Relaxed structures from a DFT study of a Si vacancy near the interface of pseudomorphic Si on Si0.75Ge0.25(001)

They can include metastable forms and reference structures, such as a clean host or a free molecule. Learned potentials proposed many of the starting structures, and made any amorphous part.

A periodic cell (Ge30Si209, charge +1, net moment 1 μB), relaxed in r2SCAN:
239
Lattice="12.287 0 0 0 12.287 0 0 0 32.6992" pbc="T T T"
Si 7.985 0.603 0.691
Si 11.667 1.87 0.697
Si 3.062 3.061 0.715
Si 6.739 4.326 0.693
Ge 10.436 5.524 0.719
Si 1.843 6.747 0.713
Si 5.517 7.999 0.709
Ge 9.203 9.219 0.717
Ge 0.631 10.405 0.694
Si 4.304 11.673 0.718
Si 6.157 6.165 2.05
Ge 0.007 0.025 2.083
Si 3.686 1.226 2.076
Ge 7.371 2.464 2.077
Si 11.063 3.664 2.102
Si 2.423 4.895 2.057
Si 9.836 7.377 2.114
Si 1.236 8.559 2.104
Si 4.897 9.829 2.081
Si 8.547 11.079 2.082
Si 5.514 1.814 3.447
Si 0.6 4.316 3.447
Ge 4.282 5.549 3.424
Si 7.979 6.773 3.423
Si 6.726 10.451 3.447
Si 1.872 0.617 3.455
Si 9.239 3.055 3.465
Si 11.681 7.97 3.464
Si 3.062 9.222 3.453
Ge 10.396 11.675 3.484
Si 6.136 0.004 4.819
Ge 1.21 2.459 4.849
Ge 8.602 4.922 4.829
Si 12.282 6.136 4.836
Si 3.637 7.388 4.817
Si 7.353 8.597 4.766
Si 11.066 9.802 4.809
Si 2.481 11.077 4.803
Si 9.799 1.251 4.876
Ge 4.905 3.661 4.851
Si 7.949 0.643 6.2
Si 11.628 1.845 6.243
Si 6.76 4.293 6.229
Si 10.465 5.517 6.222
Si 1.83 6.748 6.193
Ge 5.521 7.958 6.171
Ge 9.206 9.167 6.171
Ge 0.617 10.468 6.194
Si 4.292 11.726 6.171
Si 3.049 3.08 6.25
Si 1.209 8.582 7.542
Si 12.276 0.033 7.607
Si 3.679 1.24 7.58
Si 7.36 2.465 7.581
Si 11.043 3.69 7.604
Si 2.442 4.925 7.58
Si 6.124 6.109 7.581
Si 9.797 7.319 7.577
Ge 4.916 9.877 7.556
Ge 8.603 11.068 7.585
Si 1.843 0.646 8.946
Si 5.518 1.873 8.93
Si 4.29 5.499 8.937
Si 7.958 6.708 8.931
Ge 11.645 7.995 8.945
Ge 3.024 9.239 8.947
Si 9.191 3.063 8.959
Si 0.609 4.31 8.951
Si 6.748 10.442 8.965
Si 10.46 11.685 8.975
Ge 6.165 0.031 10.317
Si 9.817 1.228 10.31
Si 1.261 2.493 10.309
Si 4.898 3.682 10.32
Si 8.546 4.902 10.313
Si 0.003 6.138 10.312
Ge 3.671 7.341 10.339
Ge 7.363 8.563 10.339
Si 11.04 9.851 10.349
Si 2.389 11.095 10.315
Si 8.021 0.633 11.714
Ge 11.698 1.821 11.675
Si 3.076 3.116 11.713
Si 6.709 4.292 11.716
Ge 10.407 5.559 11.669
Si 1.804 6.743 11.711
Si 9.204 9.241 11.717
Si 0.598 10.444 11.697
Ge 4.252 11.704 11.691
Si 5.496 7.922 11.765
Si 7.398 2.475 13.049
Si 1.226 8.603 13.034
Si 3.645 1.273 13.072
Ge 11.072 3.7 13.092
Si 2.481 4.966 13.063
Si 6.122 6.106 13.124
Si 9.765 7.398 13.058
Ge 4.915 9.819 13.099
Si 8.604 11.078 13.074
Si 0.007 12.253 13.08
Si 1.851 0.571 14.42
Ge 5.522 1.898 14.433
Si 9.189 3.108 14.448
Si 0.691 4.308 14.424
Ge 11.646 8.01 14.424
Si 3.049 9.152 14.44
Si 10.451 11.665 14.426
Si 7.95 6.755 14.464
Si 6.786 10.47 14.456
Si 6.146 0.005 15.819
Ge 9.821 1.237 15.805
Ge 1.262 2.444 15.809
Si 4.96 3.815 15.786
Si 8.607 4.931 15.819
Ge 0.018 6.12 15.822
Si 3.711 7.336 15.785
Si 7.388 8.62 15.803
Si 11.048 9.861 15.819
Si 2.463 11.03 15.798
Si 3.138 3.12 17.139
Si 5.551 7.957 17.13
Si 4.302 11.663 17.145
Si 7.965 0.608 17.188
Si 11.682 1.848 17.194
Si 6.776 4.317 17.174
Si 10.434 5.515 17.189
Si 1.901 6.726 17.165
Si 9.223 9.218 17.169
Si 0.621 10.445 17.155
Si 0.012 -0.001 18.523
Si 3.716 1.243 18.493
Si 7.379 2.459 18.528
Si 11.063 3.684 18.539
Si 2.482 4.905 18.538
Si 6.162 6.148 18.53
Si 9.838 7.373 18.521
Si 1.257 8.606 18.501
Si 4.911 9.817 18.497
Si 8.603 11.053 18.526
Si 1.864 0.626 19.854
Si 5.54 1.842 19.872
Si 9.222 3.066 19.883
Si 0.626 4.299 19.878
Si 4.32 5.53 19.882
Si 8.001 6.763 19.882
Si 11.695 7.976 19.857
Si 3.086 9.21 19.866
Si 6.761 10.426 19.863
Si 10.453 11.667 19.871
Si 9.839 1.22 21.228
Si 1.24 2.454 21.224
Si 4.925 3.683 21.23
Si 8.609 4.913 21.229
Si 0.013 6.143 21.226
Si 3.697 7.371 21.229
Si 7.38 8.599 21.232
Si 11.075 9.824 21.215
Si 2.473 11.066 21.212
Si 6.148 12.277 21.216
Si 7.994 0.602 22.572
Si 11.683 1.839 22.576
Si 3.079 3.071 22.578
Si 6.768 4.295 22.581
Si 10.454 5.527 22.576
Si 1.853 6.759 22.579
Si 5.538 7.984 22.582
Si 9.23 9.212 22.574
Si 0.628 10.446 22.567
Si 4.31 11.67 22.574
Si 3.692 1.226 23.928
Si 7.378 2.447 23.926
Si 11.066 3.683 23.928
Si 2.463 4.913 23.93
Si 6.149 6.139 23.932
Si 9.837 7.369 23.929
Si 1.237 8.604 23.927
Si 4.922 9.828 23.93
Si 8.611 11.053 23.93
Si 0.008 12.284 23.928
Si 1.849 0.613 25.281
Si 5.535 1.838 25.279
Si 9.222 3.064 25.278
Si 0.62 4.3 25.282
Si 4.306 5.526 25.281
Si 7.994 6.753 25.281
Si 11.679 7.987 25.279
Si 3.078 9.216 25.28
Si 6.765 10.44 25.281
Si 10.452 11.671 25.282
Si 9.835 1.227 26.637
Si 1.233 2.457 26.634
Si 4.918 3.681 26.631
Si 8.602 4.907 26.631
Si 0.003 6.143 26.634
Si 3.689 7.371 26.63
Si 7.378 8.596 26.633
Si 11.063 9.828 26.635
Si 2.462 11.058 26.633
Si 6.147 12.282 26.633
Si 7.987 0.612 27.985
Si 11.678 1.845 27.989
Si 3.077 3.071 27.985
Si 6.758 4.294 27.985
Si 10.444 5.523 27.983
Si 1.847 6.759 27.984
Si 5.532 7.981 27.98
Si 9.218 9.215 27.986
Si 0.62 10.444 27.985
Si 4.302 11.672 27.987
Si 0.006 -0.001 29.337
Si 3.687 1.229 29.341
Si 7.368 2.452 29.341
Si 11.059 3.686 29.345
Si 2.46 4.916 29.335
Si 6.136 6.138 29.335
Si 9.824 7.366 29.333
Si 1.233 8.601 29.337
Si 4.918 9.823 29.331
Si 8.601 11.059 29.34
Si 1.845 0.614 30.694
Si 5.525 1.843 30.701
Si 9.209 3.067 30.692
Si 0.621 4.303 30.691
Si 4.295 5.529 30.697
Si 7.976 6.757 30.683
Si 11.67 7.979 30.678
Si 3.081 9.209 30.689
Si 6.753 10.444 30.688
Si 10.447 11.679 30.686
Si 1.228 2.458 32.046
Si 8.572 4.91 32.03
Si 0.016 6.152 32.038
Si 7.341 8.592 32.033
Si 11.053 9.824 32.012
Si 2.493 11.06 32.032
Si 6.14 12.282 32.05
Si 9.83 1.228 32.05
Si 4.899 3.686 32.055
Si 3.681 7.37 32.058

A periodic cell (Ge30Si209, charge +1, net moment 1 μB), relaxed in r2SCAN:
239
Lattice="12.287 0 0 0 12.287 0 0 0 32.6992" pbc="T T T"
Si 7.992 0.599 0.693
Si 11.672 1.866 0.698
Si 3.068 3.056 0.716
Si 6.745 4.322 0.695
Ge 10.441 5.521 0.721
Si 1.848 6.743 0.713
Si 5.523 7.995 0.71
Ge 9.209 9.215 0.717
Ge 0.637 10.401 0.695
Si 4.312 11.668 0.719
Ge 0.015 0.02 2.084
Si 3.695 1.22 2.078
Ge 7.379 2.459 2.08
Si 11.069 3.659 2.105
Si 2.429 4.89 2.058
Si 6.165 6.16 2.052
Si 9.843 7.373 2.116
Si 1.243 8.555 2.104
Si 4.907 9.823 2.084
Si 8.555 11.074 2.085
Si 0.608 4.306 3.448
Ge 4.291 5.539 3.425
Si 7.989 6.764 3.426
Si 1.884 0.606 3.457
Si 5.524 1.804 3.45
Si 9.248 3.044 3.47
Si 11.691 7.961 3.466
Si 3.072 9.211 3.453
Si 6.738 10.439 3.452
Ge 10.407 11.665 3.487
Ge 1.222 2.448 4.847
Ge 8.613 4.912 4.834
Si 0.005 6.125 4.837
Si 3.648 7.377 4.819
Si 7.368 8.584 4.774
Si 11.079 9.792 4.815
Si 2.493 11.064 4.804
Si 6.147 12.278 4.822
Si 9.81 1.238 4.881
Ge 4.916 3.65 4.853
Si 7.961 0.622 6.207
Si 11.647 1.83 6.244
Si 6.772 4.277 6.233
Si 10.479 5.504 6.227
Si 1.842 6.732 6.194
Ge 5.534 7.942 6.175
Ge 9.225 9.15 6.181
Ge 0.633 10.45 6.198
Si 4.305 11.707 6.174
Si 3.062 3.064 6.252
Si 1.227 8.562 7.547
Si 0.004 0.017 7.608
Si 3.694 1.222 7.579
Si 7.375 2.447 7.582
Si 11.061 3.673 7.603
Si 2.458 4.91 7.581
Si 6.139 6.093 7.585
Si 9.815 7.299 7.592
Ge 4.931 9.858 7.562
Ge 8.61 11.046 7.597
Si 1.861 0.621 8.947
Si 5.533 1.848 8.93
Si 4.305 5.479 8.941
Si 7.973 6.693 8.939
Si 9.214 3.044 8.954
Si 0.63 4.295 8.955
Ge 11.672 7.976 8.962
Ge 3.04 9.214 8.953
Si 6.759 10.408 8.983
Si 10.476 11.665 8.975
Ge 6.177 0.005 10.32
Si 9.831 1.208 10.306
Si 1.266 2.469 10.305
Si 4.928 3.66 10.315
Si 8.567 4.876 10.303
Si 0.03 6.109 10.335
Si 2.401 11.069 10.318
Ge 3.701 7.319 10.351
Ge 7.354 8.523 10.371
Si 11.048 9.834 10.355
Si 8.039 0.607 11.711
Ge 11.71 1.803 11.679
Si 3.109 3.063 11.7
Si 6.748 4.27 11.705
Ge 10.418 5.554 11.673
Si 1.849 6.739 11.744
Si 9.209 9.223 11.717
Si 0.606 10.427 11.7
Ge 4.266 11.656 11.692
Si 5.505 7.846 11.822
Si 7.423 2.448 13.032
Si 2.439 4.875 13.035
Si 3.662 1.225 13.069
Ge 11.076 3.689 13.084
Si 9.759 7.385 13.064
Si 1.234 8.6 13.055
Ge 4.917 9.774 13.114
Si 8.61 11.058 13.075
Si 0.014 12.239 13.086
Si 6.074 5.973 13.194
Si 1.848 0.583 14.425
Ge 5.542 1.874 14.417
Ge 11.636 8.013 14.425
Si 10.448 11.661 14.427
Si 9.194 3.104 14.453
Si 0.68 4.311 14.458
Si 7.935 6.741 14.453
Si 3.034 9.186 14.47
Si 6.785 10.458 14.456
Si 4.949 3.849 15.643
Ge 9.82 1.236 15.806
Ge 1.251 2.442 15.817
Si 8.613 4.94 15.813
Ge 0.018 6.143 15.836
Si 3.662 7.381 15.822
Si 7.369 8.605 15.8
Si 11.041 9.864 15.824
Si 2.448 11.051 15.803
Si 6.145 12.277 15.819
Si 3.147 3.177 17.088
Si 6.74 4.358 17.117
Si 5.52 7.997 17.14
Si 4.29 11.684 17.146
Si 7.955 0.618 17.183
Si 11.669 1.856 17.203
Si 10.43 5.528 17.193
Si 1.874 6.785 17.203
Si 9.205 9.222 17.164
Si 0.606 10.463 17.164
Si 0.001 0.012 18.529
Si 3.717 1.284 18.462
Si 7.346 2.487 18.489
Si 11.056 3.698 18.539
Si 2.475 4.933 18.523
Si 6.139 6.171 18.509
Si 9.827 7.387 18.523
Si 1.224 8.632 18.528
Si 4.906 9.844 18.508
Si 8.591 11.062 18.524
Si 1.861 0.66 19.836
Si 5.527 1.87 19.861
Si 9.195 3.092 19.861
Si 0.623 4.316 19.87
Si 4.309 5.551 19.876
Si 7.982 6.776 19.87
Si 11.669 8.003 19.874
Si 3.072 9.238 19.87
Si 6.749 10.454 19.87
Si 10.438 11.684 19.872
Si 6.14 0.019 21.214
Si 9.815 1.243 21.214
Si 1.232 2.474 21.219
Si 4.915 3.705 21.225
Si 8.594 4.931 21.221
Si 0.005 6.16 21.221
Si 3.687 7.393 21.224
Si 7.366 8.615 21.225
Si 11.054 9.845 21.226
Si 2.469 11.096 21.204
Si 7.982 0.626 22.572
Si 11.668 1.858 22.563
Si 3.072 3.089 22.575
Si 6.757 4.313 22.578
Si 10.445 5.541 22.568
Si 1.845 6.776 22.574
Si 5.528 8.001 22.579
Si 9.212 9.228 22.577
Si 0.62 10.471 22.56
Si 4.302 11.694 22.571
Si 12.282 0.017 23.921
Si 3.685 1.245 23.927
Si 7.371 2.467 23.928
Si 11.058 3.698 23.922
Si 2.457 4.931 23.927
Si 6.143 6.156 23.929
Si 9.83 7.382 23.924
Si 1.231 8.624 23.918
Si 4.914 9.847 23.925
Si 8.597 11.071 23.928
Si 1.84 0.629 25.276
Si 5.529 1.852 25.28
Si 9.216 3.078 25.277
Si 0.614 4.312 25.277
Si 4.3 5.539 25.279
Si 7.989 6.765 25.279
Si 11.675 8.001 25.273
Si 3.072 9.231 25.276
Si 6.756 10.454 25.281
Si 10.443 11.684 25.278
Si 6.141 0.009 26.634
Si 9.83 1.238 26.635
Si 1.228 2.47 26.632
Si 4.914 3.694 26.631
Si 8.6 4.919 26.631
Si 0 6.156 26.629
Si 3.685 7.384 26.627
Si 7.374 8.608 26.63
Si 11.058 9.839 26.63
Si 2.455 11.072 26.629
Si 7.984 0.62 27.985
Si 11.675 1.852 27.987
Si 3.074 3.079 27.985
Si 6.756 4.303 27.985
Si 10.444 5.532 27.982
Si 1.845 6.767 27.981
Si 5.53 7.989 27.978
Si 9.216 9.222 27.984
Si 0.616 10.451 27.982
Si 4.298 11.68 27.986
Si 0.005 0.006 29.336
Si 3.686 1.237 29.341
Si 7.368 2.459 29.341
Si 11.059 3.693 29.344
Si 2.459 4.923 29.335
Si 6.136 6.145 29.334
Si 9.825 7.373 29.332
Si 1.232 8.608 29.336
Si 4.917 9.83 29.329
Si 8.601 11.065 29.339
Si 1.846 0.616 30.694
Si 5.527 1.845 30.701
Si 9.211 3.069 30.692
Si 0.623 4.305 30.691
Si 4.297 5.532 30.697
Si 7.978 6.759 30.683
Si 11.672 7.982 30.678
Si 3.083 9.211 30.688
Si 6.755 10.446 30.687
Si 10.449 11.681 30.685
Si 1.232 2.459 32.047
Si 8.575 4.912 32.031
Si 0.019 6.152 32.038
Si 7.345 8.594 32.033
Si 11.056 9.825 32.013
Si 2.497 11.061 32.033
Si 9.834 1.229 32.051
Si 4.903 3.687 32.056
Si 3.685 7.372 32.058
Si 6.145 12.283 32.051

A periodic cell (Ge30Si209, charge +2), relaxed in r2SCAN:
239
Lattice="12.287 0 0 0 12.287 0 0 0 32.6992" pbc="T T T"
Si 7.989 0.602 0.691
Si 11.67 1.869 0.695
Si 3.066 3.059 0.714
Si 6.742 4.325 0.693
Ge 10.44 5.524 0.718
Si 1.847 6.745 0.712
Si 5.521 7.997 0.709
Ge 9.207 9.218 0.716
Ge 0.635 10.403 0.693
Si 4.309 11.67 0.719
Si 6.163 6.164 2.05
Ge 0.013 0.023 2.08
Si 3.691 1.224 2.075
Ge 7.376 2.463 2.076
Si 11.068 3.663 2.1
Si 2.428 4.894 2.055
Si 9.842 7.377 2.113
Si 1.242 8.558 2.102
Si 4.904 9.827 2.082
Si 8.552 11.078 2.082
Si 5.521 1.81 3.446
Si 0.607 4.312 3.444
Ge 4.288 5.545 3.421
Si 7.987 6.77 3.422
Si 6.736 10.446 3.448
Si 1.879 0.612 3.453
Si 9.246 3.052 3.463
Si 11.689 7.967 3.462
Si 3.069 9.218 3.451
Ge 10.404 11.673 3.481
Si 6.144 0 4.817
Ge 1.218 2.455 4.844
Ge 4.913 3.657 4.848
Ge 8.611 4.919 4.827
Si 0.004 6.132 4.831
Si 3.645 7.384 4.814
Si 7.366 8.592 4.768
Si 11.076 9.801 4.807
Si 2.489 11.073 4.801
Si 9.809 1.248 4.873
Si 7.96 0.639 6.195
Si 11.642 1.84 6.24
Si 3.058 3.073 6.245
Si 6.77 4.287 6.225
Si 10.478 5.511 6.219
Si 1.839 6.742 6.189
Ge 5.531 7.953 6.168
Ge 9.223 9.16 6.174
Ge 0.626 10.463 6.193
Si 4.3 11.72 6.168
Si 1.22 8.575 7.538
Si 12.285 0.03 7.606
Si 3.689 1.234 7.575
Si 7.371 2.459 7.577
Si 11.056 3.684 7.599
Si 2.453 4.919 7.574
Si 6.136 6.104 7.575
Si 9.819 7.309 7.581
Ge 4.926 9.871 7.552
Ge 8.617 11.066 7.58
Si 1.857 0.633 8.943
Si 5.529 1.864 8.922
Si 0.626 4.303 8.949
Si 4.302 5.492 8.93
Si 7.973 6.705 8.925
Ge 3.032 9.232 8.939
Si 9.207 3.055 8.952
Ge 11.67 7.984 8.96
Si 6.76 10.444 8.955
Si 10.472 11.678 8.975
Ge 6.174 0.026 10.314
Si 9.823 1.222 10.308
Si 1.26 2.48 10.302
Si 4.913 3.675 10.308
Si 8.567 4.896 10.3
Si 0.033 6.117 10.33
Ge 3.686 7.335 10.328
Ge 7.384 8.567 10.322
Si 2.397 11.082 10.313
Si 11.053 9.845 10.35
Si 8.026 0.631 11.714
Ge 11.707 1.808 11.676
Si 3.098 3.08 11.699
Si 6.728 4.286 11.697
Ge 10.421 5.559 11.672
Si 1.853 6.733 11.742
Si 5.509 7.94 11.74
Si 9.212 9.244 11.713
Si 0.609 10.433 11.699
Ge 4.26 11.685 11.683
Si 7.407 2.477 13.045
Si 1.236 8.595 13.045
Si 3.645 1.243 13.066
Ge 11.076 3.691 13.085
Si 2.472 4.891 13.06
Si 6.174 6.129 13.059
Si 9.773 7.401 13.053
Ge 4.921 9.811 13.101
Si 8.608 11.077 13.073
Si 0.01 12.241 13.083
Si 1.85 0.56 14.424
Ge 5.518 1.895 14.418
Si 0.69 4.296 14.448
Ge 11.648 8.009 14.427
Si 3.057 9.145 14.447
Si 10.449 11.663 14.429
Si 9.193 3.109 14.453
Si 7.953 6.768 14.459
Si 6.786 10.476 14.453
Si 6.136 0.004 15.825
Ge 9.811 1.234 15.807
Ge 1.236 2.42 15.819
Si 4.898 3.765 15.8
Si 8.599 4.939 15.809
Ge 0.013 6.123 15.829
Si 3.707 7.349 15.827
Si 7.382 8.628 15.805
Si 11.046 9.861 15.821
Si 2.459 11.021 15.804
Si 6.743 4.356 17.145
Si 5.552 7.977 17.147
Si 4.291 11.668 17.148
Si 7.951 0.616 17.188
Si 11.659 1.843 17.206
Si 3.09 3.115 17.163
Si 10.422 5.52 17.192
Si 1.889 6.735 17.182
Si 9.217 9.223 17.171
Si 0.614 10.446 17.16
Si 3.705 1.236 18.506
Si 7.345 2.473 18.509
Si 11.049 3.689 18.541
Si 6.148 6.162 18.538
Si 9.829 7.379 18.524
Si 1.245 8.613 18.515
Si 4.903 9.831 18.512
Si 8.592 11.058 18.528
Si 0 12.284 18.53
Si 2.462 4.914 18.555
Si 1.846 0.631 19.861
Si 5.525 1.855 19.876
Si 9.196 3.082 19.872
Si 0.607 4.304 19.889
Si 4.308 5.537 19.89
Si 7.994 6.769 19.886
Si 11.682 7.982 19.865
Si 3.076 9.217 19.874
Si 6.754 10.437 19.871
Si 10.44 11.672 19.875
Si 6.139 0 21.221
Si 9.818 1.23 21.221
Si 1.227 2.461 21.23
Si 4.913 3.692 21.238
Si 8.597 4.92 21.234
Si 0 6.15 21.234
Si 3.688 7.379 21.236
Si 7.37 8.606 21.236
Si 11.063 9.831 21.221
Si 2.465 11.073 21.219
Si 7.984 0.611 22.576
Si 11.665 1.847 22.574
Si 3.068 3.077 22.583
Si 6.758 4.303 22.586
Si 10.443 5.532 22.582
Si 1.843 6.765 22.584
Si 5.53 7.991 22.587
Si 9.22 9.217 22.579
Si 0.616 10.453 22.57
Si 4.301 11.679 22.578
Si 12.282 0.005 23.928
Si 3.683 1.234 23.933
Si 7.37 2.455 23.931
Si 11.057 3.689 23.932
Si 2.455 4.92 23.934
Si 6.143 6.146 23.937
Si 9.829 7.375 23.933
Si 1.23 8.611 23.93
Si 4.915 9.836 23.933
Si 8.602 11.06 23.933
Si 1.839 0.619 25.281
Si 5.528 1.843 25.284
Si 9.214 3.069 25.282
Si 0.613 4.304 25.285
Si 4.299 5.531 25.285
Si 7.987 6.759 25.286
Si 11.673 7.992 25.282
Si 3.072 9.222 25.283
Si 6.759 10.446 25.284
Si 10.444 11.676 25.285
Si 6.141 0.001 26.636
Si 9.829 1.231 26.64
Si 1.228 2.462 26.637
Si 4.913 3.687 26.634
Si 8.597 4.912 26.635
Si 12.285 6.148 26.636
Si 3.684 7.377 26.632
Si 7.373 8.602 26.635
Si 11.057 9.833 26.637
Si 2.455 11.064 26.634
Si 7.983 0.615 27.988
Si 11.674 1.847 27.991
Si 3.073 3.074 27.987
Si 6.754 4.298 27.988
Si 10.441 5.526 27.985
Si 1.844 6.762 27.985
Si 5.529 7.985 27.982
Si 9.215 9.218 27.988
Si 0.616 10.446 27.986
Si 4.298 11.675 27.989
Si 0.004 0.002 29.338
Si 3.686 1.233 29.343
Si 7.366 2.455 29.343
Si 11.057 3.689 29.346
Si 2.459 4.919 29.337
Si 6.135 6.141 29.336
Si 9.823 7.369 29.334
Si 1.232 8.604 29.338
Si 4.916 9.827 29.332
Si 8.599 11.062 29.341
Si 1.845 0.614 30.695
Si 5.525 1.843 30.702
Si 9.21 3.068 30.693
Si 0.622 4.303 30.691
Si 4.296 5.53 30.698
Si 7.976 6.758 30.684
Si 11.671 7.98 30.678
Si 3.082 9.21 30.689
Si 6.753 10.445 30.688
Si 10.448 11.68 30.686
Si 1.23 2.459 32.046
Si 8.573 4.911 32.03
Si 0.018 6.152 32.037
Si 7.343 8.594 32.033
Si 11.055 9.825 32.012
Si 2.495 11.061 32.032
Si 9.832 1.229 32.05
Si 4.901 3.687 32.056
Si 3.684 7.371 32.058
Si 6.142 12.283 32.05

A periodic cell (Ge30Si209, charge +2), relaxed in HSE06:
239
Lattice="12.287 0 0 0 12.287 0 0 0 32.6992" pbc="T T T"
Si 7.989 0.602 0.683
Si 11.671 1.871 0.688
Si 3.066 3.058 0.708
Si 6.742 4.327 0.686
Ge 10.44 5.524 0.712
Si 1.847 6.745 0.705
Si 5.52 7.999 0.703
Ge 9.205 9.219 0.71
Ge 0.636 10.402 0.686
Si 4.31 11.671 0.713
Si 2.427 4.893 2.047
Si 6.164 6.166 2.041
Ge 0.014 0.024 2.074
Si 3.693 1.225 2.068
Ge 7.378 2.464 2.069
Si 11.07 3.663 2.095
Si 9.844 7.377 2.109
Si 1.243 8.556 2.097
Si 4.904 9.828 2.076
Si 8.549 11.08 2.076
Si 1.882 0.614 3.447
Si 5.521 1.81 3.439
Si 0.607 4.314 3.438
Ge 4.288 5.546 3.413
Si 7.987 6.772 3.414
Si 3.069 9.22 3.445
Si 6.733 10.448 3.442
Si 9.249 3.052 3.458
Si 11.691 7.966 3.457
Ge 10.402 11.675 3.476
Si 6.145 0.001 4.811
Ge 1.219 2.457 4.84
Ge 4.914 3.657 4.844
Ge 8.613 4.921 4.822
Si 0.005 6.132 4.826
Si 3.644 7.385 4.808
Si 7.366 8.592 4.759
Si 11.078 9.8 4.8
Si 2.492 11.075 4.793
Si 9.809 1.251 4.87
Si 7.958 0.642 6.19
Si 11.64 1.841 6.238
Si 3.059 3.075 6.244
Si 6.771 4.287 6.221
Si 10.481 5.511 6.215
Si 1.839 6.742 6.183
Ge 5.532 7.953 6.161
Ge 9.224 9.159 6.167
Ge 0.628 10.467 6.186
Si 4.301 11.725 6.161
Si 1.22 8.575 7.531
Ge 4.928 9.874 7.545
Si 0 0.033 7.603
Si 3.69 1.236 7.571
Si 7.372 2.461 7.573
Si 11.057 3.685 7.597
Si 2.453 4.92 7.57
Si 6.138 6.102 7.571
Si 9.819 7.306 7.577
Ge 8.62 11.068 7.573
Si 1.859 0.638 8.94
Si 5.53 1.865 8.918
Si 9.208 3.053 8.947
Si 0.626 4.304 8.945
Si 4.302 5.491 8.924
Si 7.973 6.702 8.918
Ge 3.031 9.237 8.934
Ge 11.671 7.988 8.955
Si 6.763 10.446 8.951
Si 10.474 11.681 8.972
Ge 6.177 0.028 10.313
Si 9.824 1.222 10.305
Si 1.261 2.484 10.299
Si 4.914 3.676 10.302
Si 8.57 4.895 10.293
Si 0.032 6.118 10.326
Ge 3.689 7.335 10.322
Ge 7.391 8.567 10.318
Si 11.053 9.85 10.349
Si 2.393 11.086 10.31
Si 8.031 0.63 11.714
Ge 11.708 1.805 11.675
Si 3.104 3.074 11.695
Si 6.735 4.272 11.687
Ge 10.42 5.561 11.67
Si 1.849 6.751 11.735
Si 5.51 7.949 11.735
Si 9.215 9.248 11.714
Si 0.608 10.438 11.697
Ge 4.259 11.686 11.68
Si 7.416 2.474 13.047
Si 2.413 4.88 13.03
Si 6.231 6.143 13.025
Si 1.229 8.603 13.045
Si 3.642 1.24 13.069
Ge 11.073 3.691 13.083
Si 9.774 7.405 13.052
Ge 4.926 9.816 13.105
Si 8.611 11.078 13.076
Si 0.01 12.239 13.086
Si 1.848 0.557 14.427
Ge 5.524 1.883 14.412
Ge 11.645 8.015 14.432
Si 3.05 9.16 14.44
Si 10.449 11.663 14.432
Si 9.194 3.108 14.459
Si 0.675 4.29 14.468
Si 7.968 6.772 14.475
Si 6.791 10.479 14.459
Si 6.138 0.001 15.836
Ge 9.809 1.232 15.815
Ge 1.236 2.411 15.83
Si 4.914 3.727 15.83
Si 8.602 4.936 15.817
Ge 0.005 6.128 15.837
Si 7.386 8.632 15.811
Si 11.043 9.865 15.83
Si 2.457 11.023 15.814
Si 3.681 7.401 15.868
Si 7.95 0.612 17.198
Si 11.657 1.841 17.219
Si 3.086 3.112 17.178
Si 6.753 4.357 17.159
Si 10.419 5.518 17.205
Si 1.874 6.729 17.203
Si 5.562 7.975 17.158
Si 9.218 9.223 17.181
Si 0.611 10.448 17.169
Si 4.29 11.666 17.156
Si 3.707 1.232 18.516
Si 7.346 2.468 18.519
Si 6.148 6.159 18.55
Si 9.828 7.378 18.533
Si 1.243 8.617 18.525
Si 4.901 9.83 18.519
Si 8.592 11.056 18.538
Si -0.001 12.283 18.541
Si 11.048 3.687 18.552
Si 2.464 4.91 18.57
Si 1.846 0.63 19.87
Si 5.526 1.852 19.885
Si 9.196 3.08 19.881
Si 0.605 4.302 19.898
Si 4.309 5.536 19.901
Si 7.994 6.768 19.895
Si 11.68 7.981 19.874
Si 3.075 9.217 19.884
Si 6.754 10.433 19.878
Si 10.439 11.67 19.884
Si 9.818 1.228 21.228
Si 1.227 2.459 21.238
Si 4.915 3.689 21.245
Si 8.597 4.918 21.241
Si 0 6.149 21.241
Si 3.687 7.379 21.244
Si 7.369 8.603 21.243
Si 11.062 9.829 21.229
Si 2.465 11.072 21.226
Si 6.139 12.284 21.227
Si 7.984 0.608 22.582
Si 11.664 1.846 22.579
Si 3.068 3.076 22.589
Si 6.758 4.301 22.592
Si 10.443 5.531 22.587
Si 1.842 6.764 22.59
Si 5.529 7.989 22.593
Si 9.219 9.215 22.585
Si 0.616 10.452 22.576
Si 4.301 11.678 22.584
Si 12.282 0.004 23.931
Si 3.684 1.232 23.936
Si 7.371 2.453 23.935
Si 11.057 3.687 23.935
Si 2.455 4.919 23.938
Si 6.142 6.144 23.941
Si 9.828 7.372 23.937
Si 1.229 8.61 23.934
Si 4.915 9.835 23.936
Si 8.603 11.058 23.936
Si 1.839 0.619 25.283
Si 5.528 1.842 25.285
Si 9.215 3.068 25.285
Si 0.613 4.303 25.287
Si 4.299 5.53 25.287
Si 7.987 6.757 25.288
Si 11.672 7.991 25.284
Si 3.071 9.221 25.285
Si 6.758 10.444 25.286
Si 10.444 11.675 25.288
Si 6.142 0 26.636
Si 9.83 1.23 26.641
Si 1.228 2.461 26.637
Si 4.914 3.685 26.635
Si 8.598 4.91 26.636
Si 12.285 6.147 26.636
Si 3.684 7.375 26.632
Si 7.373 8.601 26.636
Si 11.057 9.832 26.637
Si 2.455 11.064 26.634
Si 7.983 0.614 27.987
Si 11.675 1.847 27.99
Si 3.074 3.073 27.986
Si 6.754 4.297 27.987
Si 10.441 5.525 27.984
Si 1.844 6.761 27.984
Si 5.529 7.984 27.98
Si 9.214 9.217 27.987
Si 0.616 10.446 27.985
Si 4.298 11.675 27.987
Si 0.005 0.002 29.335
Si 3.686 1.232 29.34
Si 7.366 2.454 29.34
Si 11.058 3.688 29.344
Si 2.459 4.919 29.334
Si 6.134 6.14 29.333
Si 9.823 7.368 29.331
Si 1.232 8.604 29.335
Si 4.916 9.826 29.328
Si 8.599 11.061 29.338
Si 1.846 0.614 30.69
Si 5.525 1.844 30.699
Si 9.209 3.067 30.688
Si 0.622 4.304 30.687
Si 4.295 5.53 30.694
Si 7.975 6.758 30.678
Si 11.671 7.98 30.672
Si 3.082 9.209 30.684
Si 6.752 10.445 30.683
Si 10.448 11.68 30.681
Si 9.833 1.229 32.045
Si 1.231 2.46 32.04
Si 8.573 4.911 32.023
Si 0.02 6.153 32.031
Si 7.341 8.594 32.027
Si 11.055 9.825 32.004
Si 2.498 11.061 32.026
Si 6.142 12.283 32.045
Si 4.901 3.687 32.05
Si 3.684 7.371 32.053
